DFT results

With r²SCAN+U, we obtain for CsTiO$_2$ (space group No. 122) a density of 4.63 g/cm³.
Calculations on Gd$_3$PSe$_3$ (space group No. 161) with PBE yield a density of 7.41 g/cm³, an energy above competing phases of 22 meV/atom and a cohesive energy of 5.00 eV/atom.
Calculations on TlInI2 (space group Pmma) with r²SCAN+rVV10 yield a density of 6.40 g/cm³, an energy above competing phases of 5 meV/atom and a cohesive energy of 2.59 eV/atom.
With r²SCAN+rVV10, we obtain for LiAuI$_3$Cl (space group No. 7) (without spin polarization) a density of 5.58 g/cm³ and a cohesive energy of 2.50 eV/atom.